First-principles data

DFT (PBEsol) gives the (10-11) surface of Cu3Al2 (space group R-3m) (9.3 Å film) a specific surface energy of 1.43 J/m^2.
DFT-LDA predicts that the (11-20) surface of Au-In-Sn-Bi compound AuIn2SnBi (space group P3m1) (t_film = 9.0 Å) (remark: doubtful: it includes the strain energy of another functional's geometry) has a specific surface energy of 0.68 J/m^2.
WC predicts that the (001) surface of K2IrCl2Br4 (space group C2/m) (t_film = 11.7 Å) (remark: doubtful: it includes the strain energy of another functional's geometry) has a specific surface energy of 0.06 J/m^2.
DFT (PBEsol) gives the (010) surface of Cu-Zn-Ga compound CuZn3Ga (space group Cmcm) (t_film = 5.7 Å) a specific surface energy of 1.07 J/m^2.
HSEsol predicts that the (001) surface of V-Mo compound VMo11 (space group Immm) (t_film = 13.2 Å) (remark: doubtful: it includes the strain energy of another functional's geometry) has a specific surface energy of 3.41 J/m^2.
DFT (PBEsol) gives the (11-20) surface of Ba-Cu-Bi compound BaCuBi (space group P-6m2) (t_film = 4.6 Å) a specific surface energy of 0.64 J/m^2.
HSE06 hybrid DFT predicts that the (110) surface of Zr3Fe2Cu (space group P4/mmm) (6.6 Å film) (remark: doubtful: it includes the strain energy of another functional's geometry) has a specific surface energy of 2.12 J/m^2.
DFT (PBEsol) predicts that the (001) surface of YFeF6 (space group Fm-3m) (8.2 Å film) has a specific surface energy of 0.49 J/m^2.
DFT (PBEsol) gives the (100) surface of strontium zinc oxide SrZnO2 (space group Pnma) (t_film = 14.5 Å) (remark: doubtful: the cells may differ in a second way, such as a distortion that only some of them made, so their differences needn't come from the stated change) a specific surface energy of 1.16 J/m^2.
r2SCAN meta-GGA gives the (110) surface of Hf-Mo-Pd compound Hf4MoPd (space group P4/mmm) (t_film = 11.7 Å) a specific surface energy of 1.89 J/m^2.
r2SCAN meta-GGA predicts that the (10-11) surface of calcium sulfide Ca4S3 (space group R-3m) (t_film = 10.2 Å) has a specific surface energy of 1.08 J/m^2.
optB86b-vdW predicts that the (101) surface of Nb-Cu compound Nb2Cu (space group I4/mcm) (t_film = 13.3 Å) (remark: doubtful: it includes the strain energy of another functional's geometry) has a specific surface energy of 2.54 J/m^2.
HSE06 hybrid DFT predicts that the (100) surface of TiAlN (space group I-4m2) (8.3 Å film) (remark: doubtful: it includes the strain energy of another functional's geometry) has a specific surface energy of 1.12 J/m^2.
r2SCAN meta-GGA predicts that the (10-11) surface of barium copper phosphide BaCu4P2 (space group R-3m) (t_film = 6.9 Å) (remark: doubtful: the cells may differ in a second way, such as a distortion that only some of them made, so their differences needn't come from the stated change) has a specific surface energy of 0.81 J/m^2.
PBEsol+D3(BJ) predicts that the (001) surface of SnGeO4 (space group Pmmm) (9.8 Å film) (remark: doubtful: it includes the strain energy of another functional's geometry) has a specific surface energy of 1.43 J/m^2.
DFT-LDA predicts that the (10-10) surface of PdPtSb2 (space group P-3m1) (10.7 Å film) (remark: doubtful: it includes the strain energy of another functional's geometry) has a specific surface energy of 0.88 J/m^2.